First-principles data

Al5C3N [P63mc], valence-band holes by HSE06 + spin-orbit coupling -> peak τ-scaled power factor σS²/τ at 300 K 13 ×10¹⁰ W/(m K² s), peak τ-scaled power factor σS²/τ at 600 K 27 ×10¹⁰ W/(m K² s), peak τ-scaled power factor σS²/τ at 900 K 40 ×10¹⁰ W/(m K² s)
Ga7Se10 [R32], electron carriers by HSE06 -> peak τ-scaled power factor σS²/τ at 300 K 14 ×10¹⁰ W/(m K² s), peak τ-scaled power factor σS²/τ at 600 K 21 ×10¹⁰ W/(m K² s), peak τ-scaled power factor σS²/τ at 900 K 25 ×10¹⁰ W/(m K² s)
In4Se3 [Pnnm], electron carriers by r2SCAN + spin-orbit coupling (remark: The undoped crystal's own electrons and holes change the coefficient by 10 μV/K or more up to 10¹⁸ per cm³ at 600 K and up to 10¹⁹ at 900 K, and the second set's often at heavier doping and lower temperature too. Those values hang on the gap, and on giving electrons and holes the same relaxation time. r2SCAN usually makes a gap too narrow. HSE06 gives these bands a gap of 0.59 eV) -> peak relaxation-time-normalized power factor at 900 K with S at least 100 μV K⁻¹ in absolute value 34 ×10¹⁰ W/(m K² s)
FeP4 [C2221], electrons by HSE06 + spin-orbit coupling -> peak relaxation-time-normalized power factor at 300 K with S at least 100 μV K⁻¹ in absolute value 8.9 ×10¹⁰ W/(m K² s)
LaNb7O19 [P321], electrons by r2SCAN + spin-orbit coupling -> peak τ-scaled power factor σS²/τ at 300 K 5.8 ×10¹⁰ W/(m K² s), peak τ-scaled power factor σS²/τ at 600 K 6.4 ×10¹⁰ W/(m K² s), peak τ-scaled power factor σS²/τ at 900 K 7.0 ×10¹⁰ W/(m K² s)
In4Se3S [P63mc], electrons by r2SCAN + spin-orbit coupling -> peak τ-scaled power factor σS²/τ at 300 K 1.5 ×10¹⁰ W/(m K² s), peak τ-scaled power factor σS²/τ at 600 K 3.8 ×10¹⁰ W/(m K² s)
CuLaO2 [P63/mmc], valence-band holes by HSE06 + spin-orbit coupling -> peak τ-scaled power factor σS²/τ at 300 K 30 ×10¹⁰ W/(m K² s), peak τ-scaled power factor σS²/τ at 600 K 50 ×10¹⁰ W/(m K² s), peak τ-scaled power factor σS²/τ at 900 K 61 ×10¹⁰ W/(m K² s)
hexagonal GaTe [P63/mmc], holes by HSE06 + spin-orbit coupling -> peak τ-scaled power factor σS²/τ at 900 K 15 ×10¹⁰ W/(m K² s)